Calculated properties

| Formula | Symmetry | Case | Method | Result |
|---|---|---|---|---|
| In13 Mg3 | P4/mmm | - | r2SCAN | convex hull distance ΔE_hull 20 meV per atom |
| Co2 Ru1 Sc3 | P4/mmm | - | r2SCAN with spin–orbit coupling | anisotropy constant K -0.34 MJ/m³; MAE -0.099 meV per magnetic atom |
| B6 O12 S1 Zn4 | I-43m | at 600 K | r2SCAN | wavenumber below which vibrational modes carry 50% of the heat current 67 cm^-1; wavenumber below which vibrational modes carry 90% of the heat current 382 cm^-1 |
| RbBe2F5 | C2 | at 300 K | r2SCAN | ω at 50% κ_ph accumulation (100 nm grains) 82 cm^-1 |